Computed values

zirconium titanium lead sulfide (ZrTiPbS2) (Cmcm) by HSE06 -> density of states within about 0.2 eV of the Fermi level 0.513 states/eV per atom
ordered In0.4Al0.6Sb (I-4m2) by PBEsol -> hole mass (harmonic mean over directions) 0.103 m_e, shear modulus (Hill average) 25.25 GPa, Young's modulus (Hill average) 64.67 GPa, elastic constant C11 88.40 GPa, elastic constant C12 22.42 GPa
LaRuAsO (P4/nmm) by PBEsol -> formation energy -1.93 eV/atom
AlB2-type VB2 (P6/mmm), +1.5% shear strain between [0001] and [1-100] by HSE06 -> computed band gap 0.00 eV [expt.: unstrained VB2 (P6/mmm): band gap = 0 eV (a metal, no gap)]
Ta5V (P4/mmm) by HISS -> lowest optical phonon at the zone centre (negative if imaginary) 25.16 cm⁻¹
sodium yttrium indium chloride (NaYIn2Cl6) (R3) by HSE06 -> elastic Debye temperature 152.2 K
niobium palladium germanide (NbPdGe) (P6_3/mmc) by SevenNet-0 (machine-learned potential) (remark: without LO-TO splitting) -> highest zone-center phonon 200 cm-1
ordered Ga0.5Al0.5As0.5Sb0.5 (Pmm2) by r2SCAN -> computed smallest direct gap 0.662 eV
ordered Rb0.5K0.5Sr0.75Ca0.25As (Fmm2) by HSE06 -> computed band gap 1.52 eV
KSeO4 (P-1) by PBEsol -> lowest optical phonon at the zone centre (negative if imaginary) 48.87 cm⁻¹
ScZrGa intermetallic (I4mm), on the lattice of ScZrAl by HSE12 (remark: without LO-TO splitting) -> highest zone-center phonon 236 cm-1
yttrium titanium nitride (YTi2N3) (I4/mmm) by r2SCAN (remark: without LO-TO splitting) -> highest zone-center phonon 607 cm-1